Simulation summary

crystal & space group & theory & mean atomic volume [Å³ per atom] \\
\hline
SrCaAlNbO6 & F-43m & MACE-MPA-0 (machine-learned potential) & 11.9 \\